Calculated properties

r2SCAN run on HoAu2In (Fm-3m, #225) finished: EPC constant λ = 0.68, percentage of the electron-phonon coupling constant λ from the three lowest branches = 60 %, superconducting Tc without 4f moments = 1.5 K, Tc (anisotropic gap, no 4f moments) = 1.6 K, McMillan superconducting critical temperature in the absence of 4f moments = 1.7 K, superconducting Tc^AD with 4f magnetism ignored = 1.7 K